BEEF-vdW on rev-vdW-DF2 geometries run on bare Cu(100), ordered monolayer of the carboxylic acid C11H5F17O2 (R-COOH → RCOO* + ½ H2, R = 1H,1H,2H,2H-perfluorodecyl) (remark: not checked against measurements; a small difference, which magnifies errors) finished: ΔE per added molecule (2.25 → 2.63 molecules/nm², ΔE < 0 favorable) = -2.2 eV, ΔE per added molecule (2.63 → 3.16 molecules/nm², ΔE < 0 favorable) = -0.6 eV
r2SCAN+rVV10 run on a-SiO₂ with a surface OH coverage of 4.1 per nm², inhibitor layer of pyridine (bound by pyridine → pyridine*), 1.45 nm² cell (remark: this method missed its lab check on layers' densities and losses; one more molecule would fit; one patch of a glass that a learned potential made; the slab has a lower form; this layer may not form) finished: reaction energy per molecule for raising the grafting density from 1.4 to 2.1 nm⁻² = -0.77 eV, reaction energy per molecule for raising the grafting density from 2.1 to 2.8 nm⁻² = -0.64 eV